DFT results

| formula | space group | functional | density [g/cm³] | energy above competing phases [meV/atom] | cohesive energy [eV/atom] |
|---|---|---|---|---|---|
| Ba<sub>8</sub>Bi<sub>15</sub>NbO<sub>48</sub> | #149 | DFT-r2SCAN | 6.75 | 8 | 4.25 |